Simulation summary

a single Mg adatom at a B step (with a triangular microfacet) of Cu(111); transition-state theory on r²SCAN+rVV10 (remark: this method missed its lab check on barriers); hopping rate per path for step descent at 25 °C: 71000 s⁻¹; hopping rate per path for step descent at 100 °C: 2.3e+06 s⁻¹; hopping rate per path for step descent at 250 °C: 1.2e+08 s⁻¹; hopping rate per path for step descent at 400 °C: 1.1e+09 s⁻¹
Zr monomer at a close-packed step on Rh(100); transition-state theory on RPBE with PBEsol's prefactor (remark: the same calculation in r2SCAN+rVV10 missed its lab check on barriers); hopping rate per path for step descent at 25 °C: 1.1e-11 s⁻¹; hopping rate per path for step descent at 100 °C: 5.2e-07 s⁻¹; hopping rate per path for step descent at 250 °C: 0.11 s⁻¹; hopping rate per path for step descent at 400 °C: 99 s⁻¹
single Al adatom at an A-type step on Al(111) with Bi in every other edge site; transition-state theory on r²SCAN+rVV10 (remark: this method missed its lab check on barriers; the adatom is metastable, as it's lower once it enters or rearranges the surface; the added element's arrangement is assumed); hopping rate per path for step descent at 25 °C: 1000 s⁻¹; hopping rate per path for step descent at 100 °C: 100000 s⁻¹; hopping rate per path for step descent at 250 °C: 2e+07 s⁻¹; hopping rate per path for step descent at 400 °C: 3.8e+08 s⁻¹
Fe monomer at a close-packed step on Ag(100); transition-state theory on r²SCAN+rVV10 (remark: this method missed its lab check on barriers; the adatom is metastable, as it's lower once it enters or rearranges the surface); hopping rate per path for step descent at 25 °C: 0.026 s⁻¹; hopping rate per path for step descent at 100 °C: 19 s⁻¹; hopping rate per path for step descent at 250 °C: 34000 s⁻¹; hopping rate per path for step descent at 400 °C: 2.2e+06 s⁻¹